Interstitial iodine (Iᵢ) diffusion in Ni₂Al₃ [#164] (kick-out ground state I_Al, highest-energy saddle point along [001], nearest neighbours of I: 6 Ni, 7 Al, Al host atoms displaced from lattice positions) was studied in r²SCAN, where its I LVM energy (lowest of 3 modes, fixed host) equals 12 meV, its I LVM energy (middle of 3 modes, fixed host) equals 22 meV and its ħω_max of the three I modes (fixed host) equals 22 meV.
Within r²SCAN, interstitial iodine (Iᵢ) diffusion in OsAl [#221] (kick-out geometry at rest (I replaces Al, which is ejected), at the highest saddle point of 3D diffusion, nearest neighbours 3 Os + 6 Al, Os host atoms relaxed off their sites) is found to have an I LVM energy (lowest of 3 modes, fixed host) of 24 meV, an I LVM energy (middle of 3 modes, fixed host) of 26 meV and a ħω_max of the three I modes (fixed host) of 36 meV.